Simulation summary

Crystal & Symmetry & Theory & Result \\
\hline
Np3ZrP4 & Cmmm & r²SCAN & mean net atomic charge of Np from Bader analysis 1.58 e; mean net atomic charge of Zr from Bader analysis 1.81 e; mean net atomic charge of P from Bader analysis -1.64 e \\
Pd$_{6}$RhBa$_{12}$ & R$\bar{3}$, rhombohedral & r²SCAN & mean atoms-in-molecules (AIM) basin volume for Ba 36.2 Å³; mean atoms-in-molecules (AIM) basin volume for Rh 42.6 Å³; mean atoms-in-molecules (AIM) basin volume for Pd 47.3 Å³ \\
Pd$_{9}$Fe$_{2}$Ti & P4/mmm, tetragonal & r²SCAN & ΔE$_{f}$ -0.32 eV/atom \\
Cu$_2$ZrTeSeS & C2/m & r²SCAN shifted to the HSE06 gap & theoretical offset of the absorption onset above the band gap 0.33 eV; direct-transition absorption onset at α = 10 × 10⁴ cm⁻¹ 1.92 eV; optical absorption coefficient for vertical transitions at a wavelength of 589 nm 13 per μm; theoretical maximum power conversion efficiency of a 0.5 μm thick solar cell from direct absorption 18.5 % \\